{"formula": "monoclinic Na4RuIrO6", "sg": "C2", "xc": "MACE-MPA-0 (machine-learned potential)", "volume [Å³ per atom]": 11.8}
{"formula": "K2LiTe3", "sg": "Cmcm", "xc": "PET-OMat-S (machine-learned potential)", "remark": "without LO-TO splitting", "highest zone-center phonon [cm⁻¹]": 194}
{"formula": "hexagonal boron nitride (BN)", "sg": "P-6m2", "case": "(0001)-plane biaxial strain: +1.5%", "xc": "rev-vdW-DF2", "remark": "doubtful: the k-points may have missed a band edge, or a crossing of bands", "electron effective mass [electron masses]": 0.82}
{"formula": "GaAlSb2", "sg": "Cm", "case": "Cm order with 56% unlike pairs", "xc": "HSE06@PBE", "calculated band gap [eV]": 1.15}
{"formula": "rhombohedral Mg2AsI", "sg": "R3m", "case": "(0001)-plane biaxial strain: -1.5%", "xc": "PET-OMAD-S (machine-learned potential)", "remark": "without LO-TO splitting", "highest zone-center phonon [cm⁻¹]": 346}
{"formula": "Co2NiSi6", "sg": "Cmmm", "xc": "PBE", "volume [Å³ per atom]": 12.9}
{"formula": "tetragonal BaSrZr2O6", "sg": "I-42m", "xc": "rigid-ion Morse (force field)", "shear modulus (Hill average) [GPa]": 97.78, "Young's modulus (Hill average) [GPa]": 243.2, "elastic constant C11 [GPa]": 252.6, "elastic constant C12 [GPa]": 99.48, "elastic constant C13 [GPa]": 87.89, "elastic constant C33 [GPa]": 387.3}
{"formula": "hexagonal Ta2W3CN4", "sg": "P-6m2", "xc": "PET-OMat-S (machine-learned potential)", "remark": "without LO-TO splitting", "highest zone-center phonon [cm⁻¹]": 703}
{"formula": "hexagonal Mn3Sn", "sg": "P6_3/mmc", "case": "(0001)-plane biaxial strain: +1%", "xc": "PBEsol", "magnetic moment [μB per atom]": 1.26}
{"formula": "orthorhombic CoPd3Sn2Bi2", "sg": "Cmc2_1", "xc": "PBE", "volume [Å³ per atom]": 20.1}
{"formula": "WRe2O9", "sg": "P4/mmm", "xc": "PBEsol", "lattice constant a [Å]": 3.780, "lattice constant c [Å]": 11.34, "density [g/cm³]": 7.175, "mean distance to the nearest neighbour [Å]": 1.885}
{"formula": "trigonal Sc2GaN3", "sg": "P-3m1", "case": "-2.25% biaxial (0001) strain at constant perpendicular cell length", "xc": "HSE06", "calculated smallest direct gap [eV]": 3.076}